DFT results

Q: What does HSE06-D3(BJ)//r2SCAN+rVV10 give for the reaction Al-O-H* + Sn(NMe2)4 → Al-O-Sn(NMe2)3* + HNMe2 (next cycle's ligand exchange; following O-H* + AlMe3 → O-AlMe2* + CH4 and then O-AlMe2* + H2O → O-AlMe(OH)* + CH4 and then O-AlMe(OH)* + H2O → O-Al(OH)2* + CH4; the grafted Al is bonded to one O and one OH of the surface) on low-cristobalite SiO2(101) carrying 4.9 single (Q³) SiOH groups per 100 Å² (1.63 nm² cell) (remark: not checked against measurements; includes a rearrangement of the surface; the starting surface has a lower form)?
A: The pre-reaction adsorption energy (negative = energetically favorable) is -1.63 eV.

Task: estimate the HSE06-D3(BJ)//r2SCAN+rVV10 result for the etch step (*Ge)2(*GeCl)GeCl + H2O(g) → (*Ge)2GeCl(OH) + *GeHCl (H2O breaking the Ge-Ge dimer bond) on Ge(100)-2×1 with the dangling bond of every dimer atom saturated by one Cl (1.28 nm² cell) (remark: not checked against measurements).
Answer: energy of adsorption before reaction (negative = favourable) -0.51 eV

Task: estimate the r2SCAN+rVV10 result for the reaction SiH4(g) → SiH3* + H* (dissociative adsorption; SiH3 goes to the P atom and H to the In atom) at two bonded surface atoms (bare In and bare P) on clean InP(111)A-(2×2) surface (1.80 nm² cell) (remark: not checked against measurements).
Answer: ΔE_ads before reaction (negative if bound) -0.24 eV, E(product) − E(separated reactants) -0.10 eV and reaction energy at the most stable site found, from separated reactants to product -0.43 eV

Q: What does ωB97M-V//r2SCAN+rVV10 give for the reaction PH3(g) → PH2* + H* (dissociative adsorption) at two top atoms that face each other across a trough (bare Si and bare Si) on Si(110) with H termination away from the reaction site (1.25 nm² cell) (remark: not checked against measurements)?
A: The ΔE_ads before reaction (negative if bound) is -1.21 eV and the E(product) − E(separated reactants) is -2.87 eV.

Task: estimate the RPBE//r2SCAN+rVV10 result for the ligand transfer O* + COF2 → O-COF* + F*, which hands F to a top Zr atom (originally bonded to 6 O) on adsorbate-free m-ZrO2(-111) (1.33 nm² cell) (remark: not checked against measurements).
Answer: adsorption energy of the reactant in the initial state, negative when bound -0.73 eV and reaction energy from the separated reactants to the product, at the best site found -1.82 eV

Q: What does rev-vdW-DF2//r2SCAN+rVV10 give for the etch step (*N)3SiF + HCl(g) → (*N)2SiClF + *NH (HCl breaking the Si-N back bond) on a-Si3N4 surface at coverages of 4.3 nm⁻² for NH2 and 4.3 nm⁻² for NH (at the Si that starts bonded to F at 1.60, N at 1.73, N at 1.76 and N at 1.78 Å, whose 1.73 Å bond breaks, 1.16 nm² cell) (remark: not checked against measurements; a proton is already shared or passed in the adsorbed state; one patch of a glass that a learned potential made; one site of one small amorphous model; the surface is metastable, as it has a lower form)?
A: The energy of adsorption before reaction (negative = favourable) is -1.04 eV.

Q: What does ωB97M-V//r2SCAN+rVV10 give for the ligand transfer F* + HfCl4 → Cl* + HfFCl3, which hands Cl to a top La atom (originally bonded to 9 F) on LaF3 surface with (0001) orientation (1.33 nm² cell) (remark: not checked against measurements)?
A: The adsorption energy of the reactant in the initial state, negative when bound is -2.17 eV, the ΔE (separated reactants → separated products) is -0.42 eV, the energy of the adsorbed products relative to the separated reactants, before desorption is -2.31 eV and the desorption energy of the volatile product is 1.90 eV.

Task: estimate the rev-vdW-DF2//r2SCAN+rVV10 result for the reaction H(g) + CH3* → CH4(g) (abstraction by a radical) at a surface C atom on otherwise H-terminated diamond (110) surface (a neighbouring C bears H, 1.07 nm² cell) (remark: not checked against measurements).
Answer: ΔE_ads before reaction (negative if bound) -0.03 eV, energy of the separated products relative to the separated reactants -1.92 eV, E(adsorbed products) − E(separated reactants), before desorption -2.06 eV and desorption energy of the gas-phase product 0.14 eV

Task: estimate the ωB97M-V//r2SCAN+rVV10 result for the ligand transfer F* + ZrCl4 → Cl* + ZrFCl3, which hands Cl to a top Li atom (originally bonded to 5 F) on LiF surface with (100) orientation (1.18 nm² cell) (remark: not checked against measurements).
Answer: adsorption energy of the reactant in the initial state, negative when bound -1.00 eV and ΔE (separated reactants → separated products) 0.04 eV

Task: estimate the HSE06-D3(BJ)//r2SCAN+rVV10 result for the reaction GeH2(g) + Cl* → GeH2Cl* (insertion in a surface bond) at a surface Sn atom next to Ge on Cl/Ge(001)-(2×1) (2.56 nm² cell) (remark: not checked against measurements).
Answer: ΔE_ads before reaction (negative if bound) -1.46 eV and E(product) − E(separated reactants) -2.38 eV

Task: estimate the r2SCAN+rVV10 result for the reaction O-H* + SiH2Me2 → O-SiHMe2* + H2 (first ligand exchange) on hydroxylated monoclinic-phase HfO2(-111) at 2.3 terminal plus 2.3 bridging OH per nm² (1.31 nm² cell) (remark: not checked against measurements).
Answer: pre-reaction adsorption energy (negative = energetically favorable) -0.74 eV and energy of reaction ΔEr at the most favourable site studied (reactants and products both separated) -1.47 eV

Q: What does RPBE//r2SCAN+rVV10 give for the reaction N2H4 → NHNH2* + H* (dissociative adsorption) on GaN(10-10) clean surface (0.99 nm² cell) (remark: not checked against measurements)?
A: The ΔE_ads before reaction (negative if bound) is -1.19 eV, the E(product) − E(separated reactants) is -1.66 eV and the reaction energy at the most stable site found, from separated reactants to product is -2.13 eV.

Q: What does RPBE//r2SCAN+rVV10 give for the reaction Zn(C2H5)2(g) → ZnC2H5* + C2H5* (dissociative adsorption; ZnC2H5 goes to the Sb atom and C2H5 to the Al atom) at two bonded surface atoms (bare Al and bare Sb) on clean AlSb(110) (1.61 nm² cell) (remark: not checked against measurements)?
A: The ΔE_ads before reaction (negative if bound) is 0.07 eV and the E(product) − E(separated reactants) is -0.60 eV.

Task: estimate the r2SCAN+rVV10 result for the etch step *AlF + HF(g) → *AlF-F + H (on 1 N) (HF splitting its H-F bond) on AlN(0001), with three F for every four top Al atoms (at a site with one Al that starts bonded to F at 1.67, N at 1.91, N at 1.93 and N at 1.93 Å, 1.00 nm² cell) (remark: not checked against measurements; the polar slab has an unscreened field).
Answer: energy of adsorption before reaction (negative = favourable) -1.56 eV and energy change on forming the product from the separated reactants -1.14 eV

Q: What does RPBE//r2SCAN+rVV10 give for the etch step (*GeH)(*Si)2Si(OH) + H2O(g) → (*GeH)(*Si)Si(OH)2 + *SiH (H2O breaking the Si-Si back bond) on Si0.5Ge0.5(100)(2×1) with two H per dimer (one on each atom) (at the Si that starts bonded to O at 1.66, Si at 2.35, Si at 2.36 and Ge at 2.47 Å, whose 2.36 Å bond breaks, 1.22 nm² cell) (remark: not checked against measurements; one random arrangement of the alloy)?
A: The energy of adsorption before reaction (negative = favourable) is -0.14 eV and the energy change on forming the product from the separated reactants is 0.06 eV.

Q: What does r2SCAN+rVV10 give for the reaction Ga(C2H5)3(g) → Ga(C2H5)2* + C2H5* (dissociative adsorption; Ga(C2H5)2 goes to the In adatom and C2H5 to the In rest atom) at an adatom and the nearest rest atom (bare In and bare In) on clean (2×2)-reconstructed InN(0001) with indium adatoms (1.30 nm² cell) (remark: not checked against measurements)?
A: The ΔE_ads before reaction (negative if bound) is -1.48 eV and the E(product) − E(separated reactants) is -1.49 eV.

Task: estimate the ωB97M-V//r2SCAN+rVV10 result for the ligand transfer F* + Hacac → acac* + HF, which hands acac to a top Ca atom (originally bonded to 7 F) on CaF2 surface with (111) orientation (1.52 nm² cell) (remark: not checked against measurements).
Answer: adsorption energy of the reactant in the initial state, negative when bound -0.90 eV, ΔE (separated reactants → separated products) 0.46 eV, energy of the adsorbed products relative to the separated reactants, before desorption -0.18 eV and desorption energy of the volatile product 0.64 eV

Q: What does RPBE//r2SCAN+rVV10 give for the reaction ZnEt2 → ZnEt* + Et* (dissociative adsorption) on RuO2(110) clean surface (1.18 nm² cell) (remark: not checked against measurements; its electronic state is in doubt; r2SCAN+rVV10's magnetism here may be an artefact)?
A: The ΔE_ads before reaction (negative if bound) is 0.28 eV, the E(product) − E(separated reactants) is -0.20 eV and the reaction energy at the most stable site found, from separated reactants to product is -1.13 eV.

Task: estimate the HSE06-D3(BJ)//r2SCAN+rVV10 result for the reaction GeH4(g) → GeH3* + H* (dissociative adsorption; GeH3 goes to the Ga atom and H to the As atom) at two bonded surface atoms (bare Ga and bare As) on clean GaAs(110) surface (1.35 nm² cell) (remark: not checked against measurements).
Answer: ΔE_ads before reaction (negative if bound) -0.48 eV, E(product) − E(separated reactants) -0.20 eV and reaction energy at the most stable site found, from separated reactants to product -0.91 eV

Task: estimate the rev-vdW-DF2//r2SCAN+rVV10 result for the reaction NH3 → NH2* + H* (dissociative adsorption) on bare wurtzite ZnO(10-10) (1.34 nm² cell) (remark: not checked against measurements).
Answer: pre-reaction adsorption energy (negative = energetically favorable) -1.37 eV, E(product) − E(separated reactants) -0.55 eV and reaction energy from the separated reactants to the product, at the best site found -1.15 eV

Q: What does HSE06-D3(BJ)//r2SCAN+rVV10 give for the ligand transfer Cl* + HI → I* + HCl, which hands I to a top Mg atom (originally bonded to 5 Cl) on MgCl2 surface with (10-14) orientation (1.56 nm² cell) (remark: not checked against measurements)?
A: The adsorption energy of the reactant in the initial state, negative when bound is -0.39 eV, the ΔE (separated reactants → separated products) is -0.03 eV and the energy of the adsorbed products relative to the separated reactants, before desorption is 0.20 eV.

Q: What does HSE06-D3(BJ)//r2SCAN+rVV10 give for the etch step CH3Cl(g) → CH3 (on 1 O) + Cl (on 3 Y) (CH3Cl breaking its C-Cl bond) on clean bixbyite Y2O3(111) surface (1.94 nm² cell) (remark: not checked against measurements)?
A: The energy of adsorption before reaction (negative = favourable) is -0.92 eV and the energy change on forming the product from the separated reactants is -3.27 eV.

Q: What does HSE06-D3(BJ)//r2SCAN+rVV10 give for the ligand transfer F* + SiCl3(CH3) → Cl* + SiFCl2(CH3), which hands Cl to a top In atom (originally bonded to 6 F) on InF3(01-12) (1.17 nm² cell) (remark: not checked against measurements)?
A: The adsorption energy of the reactant in the initial state, negative when bound is -0.53 eV, the ΔE (separated reactants → separated products) is -0.86 eV, the energy of the adsorbed products relative to the separated reactants, before desorption is -1.16 eV and the desorption energy of the volatile product is 0.30 eV.

Task: estimate the rev-vdW-DF2//r2SCAN+rVV10 result for the etch step CH3Cl(g) → CH3 (on 2 Ni) + Cl (on 4 Ni) (CH3Cl breaking its C-Cl bond) on Ni(100) at zero adsorbate coverage (0.96 nm² cell) (remark: not checked against measurements).
Answer: adsorption energy of the reactant in the initial state, negative when bound -0.54 eV and energy of the product relative to the separated reactants -2.17 eV

Q: What does RPBE//r2SCAN+rVV10 give for the ligand transfer F* + Al(CH3)3 → CH3* + AlF(CH3)2, which hands CH3 to a top Al atom (originally bonded to 2 O and 2 F; already with 2 CH3 in place of as many F) on fluorinated α-phase Al2O3(0001) with 10.2 F per square nanometre (1.37 nm² cell) (remark: not checked against measurements; the starting surface has a lower form)?
A: The adsorption energy of the reactant in the initial state, negative when bound is 0.01 eV and the energy of the adsorbed products relative to the separated reactants, before desorption is 2.00 eV.

Q: What does r2SCAN+rVV10 give for the ligand transfer F* + BCl3 → Cl* + BFCl2, which hands Cl to a top Sn atom (originally bonded to 6 F; already with 1 Cl in place of as many F) on SnF4 surface with (001) orientation (1.65 nm² cell) (remark: not checked against measurements)?
A: The adsorption energy of the reactant in the initial state, negative when bound is -0.29 eV, the energy of the adsorbed products relative to the separated reactants, before desorption is 0.35 eV and the energy change of reaction at infinite separation of reactants and products, using the lowest-energy form of the surface found is 0.03 eV.

Task: estimate the RPBE//r2SCAN+rVV10 result for the reaction H2O → OH* + H* (dissociative adsorption) on InAs(110) clean surface (1.57 nm² cell) (remark: not checked against measurements).
Answer: ΔE_ads before reaction (negative if bound) -0.40 eV, E(product) − E(separated reactants) 0.66 eV and reaction energy at the most stable site found, from separated reactants to product 0.27 eV